First-principles data

Calculations on Se on Te's site in α-As2Te3 (C2/m) (on the 4i site with 3 As neighbours at a mean 2.80 Å) with r2SCAN+rVV10 yield a d_NN(Se–As) at q = 0 of 2.53 Å and an off-centre displacement of the Se atom at charge 0 of 0.23 Å.
Calculations on the etch step (*CH2)SiF(CH3)2 + HF(g) + NH3(g) → *CH3 + NH3(g) + SiF2(CH3)2(g) (HF breaking the last Si-C back bond, with NH3 as the proton's relay) on α-cristobalite SiO2(101) surface with 4.9 single silanols/nm² (simulation cell of 1.63 nm²) with RPBE//r2SCAN+rVV10 (remark: r2SCAN+rVV10 missed its lab check on barriers; a higher saddle may lie on the way) yield a forward barrier from the adsorbed state of 1.87 eV, an energy of the transition state with respect to the infinitely separated reactants of 0.92 eV, a reverse barrier height measured from the adsorbed product state of 2.71 eV and an effective barrier (largest energy rise from an earlier to a later state along the pathway, including desorption) of 1.87 eV.
With PBEsol ΔSCF on r2SCAN geometries, we obtain for Tc replacing Ga in CuAu-I ordered InGaAs2 (In and Ga in alternate (001) planes (the real alloy is mostly random), charge 0, atom: Ga with 4 As at 2.48 to 2.50 Å, 4.1 Å from the defect) (remark: such values missed their lab check, which had only other elements; one k-point can split like atoms by about 0.3 eV) a ΔBE(Ga 2p) vs. defect-free bulk of -0.14 eV.
With DFT-PBEsol, we obtain for Au/Ag(111) (single adatom, 1.5% biaxial tensile strain) (remark: the same calculation in r2SCAN+rVV10 missed its lab check on metal adatoms) an adatom binding energy relative to the free atom (negative = bound) of -3.008 eV.
With DFT-PBEsol, we obtain for Pt/Ta(110) (single adatom, 3% biaxial tensile strain) (remark: the same calculation in r2SCAN+rVV10 missed its lab check on metal adatoms) an adatom binding energy relative to the free atom (negative = bound) of -7.702 eV.
Calculations on a C atom (in a molecule with no bond to the surface; bonded to 3 H and S) of intact adsorbed MeSO3H on amorphous HfO2 with 6.7 OH groups/nm² (surface concentration Γ = 0.84 nm⁻²) with r2SCAN on r2SCAN+rVV10 geometries (remark: one small patch, and a learned potential made the glass; at best metastable, as a reacted form is lower) yield a Q_Bader of C (ground state) of -0.22 e, a net Bader charge of the core-ionized carbon atom, core-hole charge included of -1.19 e and a Bader electron gain ΔN of the adsorbate in response to core ionization (overestimates the transferred charge) of 0.10.
With r2SCAN+rVV10, we obtain for a surface O atom (bonded to 2 Ir, and to Ti of the adsorbate; 0.3 Å above the adsorbate-free surface's top heavy atom) beside reacted TiBr4 (split into Br3Ti (on Ir and O) and Br (on Ir)) on Ir(111), with a quarter layer of O in fcc hollows (2×2) (coverage 0.98 per nm²) (remark: other products may be lower) a shortest O–Ir bond length of 2.07 Å, a d_max(O–Ir) of 2.14 Å and a r(O_surf–Ti_ads) of 2.00 Å.
With harmonic transition-state theory on RPBE//rev-vdW-DF2, we obtain for the elementary step MoBr4* + Al* ⟶ MoBr3* + AlBr* on Al-precovered Mo(110) at 14.3 Al per nm² (in-plane cell area 1.12 nm²) (remark: it may split as it lands; may be too fast, as any rise to the separated fragments isn't counted) a log10 of the forward rate constant in s⁻¹ at 200 °C, per site at unit coverages of 9.6, a log10 of the forward rate constant in s⁻¹ at 300 °C, per site at unit coverages of 10.2 and a log10 of the forward rate constant in s⁻¹ at 400 °C, per site at unit coverages of 10.6.
With harmonic transition-state theory on RPBE//rev-vdW-DF2, we obtain for the reaction Al(N(CH3)2)3* → Al(N(CH3)2)2* + N(CH3)2* on Al-terminated θ-CuAl2(001) precovered with 2.2 acac per nm² (1.83 nm² cell, acac: acetylacetonate) (remark: the layer has a lower arrangement that the search missed; the surface itself rearranges; the layer rearranges into a higher form than its reference, and a lower one may exist; may be too fast, as any rise to the separated fragments isn't counted) a log10 of the reactive sticking coefficient at 300 °C, neglecting site blocking by the layer of -33.9.
With hybrid DFT (HSE06), we obtain for Cd on Ga's site next to interstitial Li in wurtzite GaN (P63mc) (charge +1, spin 1/2, about Cs symmetry, nucleus: Ga with 4 N at 1.92 to 2.00 Å and 1 Li at 2.41 Å, 5.25 Å from the atom with the most spin, mean of 2 alike) (remark: the isotropic part lacks core polarization) an A_iso(⁶⁹Ga) of -20.7 MHz and a dipolar hyperfine coupling T(⁶⁹Ga) (A∥ = A_iso + 2T) of 2.09 MHz.
With r2SCAN with semicore states, we obtain for a Zn atom (bonded to 4 O at 1.91 to 1.98 Å) in a-InZnO (In:Zn = 2:1) (defect-free, melt-quenched sample 6) (remark: such values missed their lab check; a learned potential made the glass) an electric quadrupole interaction constant C_Q(⁶⁷Zn) of 21.9 MHz.
Calculations on an In atom (neighbours O at 2.04, 2.09, 2.17, 2.21 and 2.27 Å; nearest metal Ga at 3.09 Å) in non-crystalline In–Ga–Zn oxide with [In]:[Ga]:[Zn] = 2:3:1 (defect-free, melt-quenched sample 6) with HSE06 ΔSCF on r2SCAN geometries (remark: not checked against measurements; a learned potential made the glass) yield a XPS chemical shift ΔE_b of the In 3d level relative to its mean in the defect-free film of 0.01 eV.